First-principles data

| Crystal | Space group | Case | Theory | Remark | Result |
|---|---|---|---|---|---|
| Be2PdO4 | Cmmm | - | r2SCAN | without LO-TO splitting | highest zone-center phonon 744 cm-1 |
| YScSb | P4/nmm | - | PBEsol | - | resistivity at 300 K 43.3 μΩ cm |
| PtZn2 | P-3m1 | - | vdW-DF3-opt1 | without LO-TO splitting | highest zone-center phonon 207 cm-1 |
| WRuIrCu | Pmmm | - | HSE06 | - | bulk modulus 304 GPa |
| TiMoCu | P4/nmm | - | PET-OMat-S (machine-learned potential) | - | volume 14.7 Å³/atom |
| Sc2InN | R-3m | - | HSE06 | - | elastic constant C13 47.36 GPa; elastic constant C33 223.4 GPa; elastic constant C44 69.92 GPa; Poisson's ratio (Hill average) 0.216; longitudinal speed of sound in a polycrystal 6.324 km/s; transverse speed of sound in a polycrystal 3.807 km/s |
| BaRh2Cu3 | P6/mmm | - | optB88-vdW | - | density of states within about 0.2 eV of the Fermi level 0.800 states/eV per atom |
| NiRhAl2 | Fm-3m | - | HSE06 | - | calculated band gap 0.00 eV |
| FrCs2I2Br | Cm | - | PBEsol | - | electron effective mass 0.33 m_e |
| MgZrP2 | R-3m | - | PBEsol | - | density of states within about 0.2 eV of the Fermi level 0.191 states/eV per atom; mean Fermi velocity 6.170 10⁵ m/s; shear modulus (Hill average) 50.20 GPa; Young's modulus (Hill average) 128.2 GPa; elastic constant C11 174.4 GPa; elastic constant C12 51.12 GPa |
| LaLuCu2O2Te2 | P4mm | - | PBEsol | - | volume 18.6 Å³/atom |
| CuAlW2O8 | C2/c | - | HSEsol | - | elastic Debye temperature 467.1 K |
| VTaNbC3 | C2 | - | PBEsol | - | density of states within about 0.4 eV of the Fermi level 0.459 states/eV per atom |
| Sc3ZnAl2 | P4/mmm | - | r2SCAN | - | density of states within about 0.2 eV of the Fermi level 0.501 states/eV per atom |
| Li3TaTe4 | P-43m | - | PBEsol | - | formation energy -0.59 eV/atom |
| RbNaSn2Cl6 | R3 | - | PBEsol | - | formation energy -1.41 eV/atom |
| CsRbH2I4 | I422 | - | r²SCAN+D4 | - | formation energy -1.06 eV/atom |
| MgSnF6 | Fm-3m | at 8 GPa | HSE06 | - | calculated band gap 8.11 eV |
| Sc4InAlN6 | C2/m | - | PBEsol | - | formation energy -1.50 eV/atom |
| Heusler MnCo2Si | - | +1.5% biaxial strain in the (110) plane | MACE-MPA-0 (machine-learned potential) | - | lowest optical phonon at the zone centre (negative if imaginary) 214.0 cm⁻¹ |
| V3Ag4 | P6/mmm | - | OFR2 | - | density of states within about 0.2 eV of the Fermi level 0.689 states/eV per atom |
| In5Al2P7 | R3m | - | PBEsol | without LO-TO splitting | highest zone-center phonon 444 cm-1 |
| HfFeIrIn | F-43m | +2.4% biaxial strain in the (110) plane, other dimensions held | HSE06 | doubtful | calculated band gap 0.65 eV |
| TaSiC2 | R3m | - | HSE06 | - | calculated band gap 0.00 eV |